Computed values

Compound; Space group; Functional; Result
Si: silicon with 1 Ge and 1 Sb added, and 3 Si removed, in charge state −1, structure 9fecdb; -; r2SCAN; ΔE vs. initial structure -1.00 eV
CdI; P21/m; r²SCAN+D4; formation energy per atom -0.49 eV per atom
40 nm grain size Cu–0.24% In with Σ5(310) CSL boundaries; -; PBE segregation energy in McLean's isotherm; solute concentration in the grain interior 0.000 at%
ZrHf2P2S; #164; the learned potential PET-MAD, at its own relaxed structure and not DFT's; "MLIP-relaxed volume 18.10 Å3/atom; formation energy (MLIP relaxation, no DFT) -1.462 eV per atom; ML-predicted energy above hull at the ML-relaxed geometry 118 meV atom⁻¹"